Compound, Symmetry, Method, Bulk modulus [GPa]
monoclinic GeZr2O6, #5, MACE-MPA-0 (machine-learned potential), 18
orthorhombic YSc2AlN4, #67, PET-OMAD-S (machine-learned potential), 193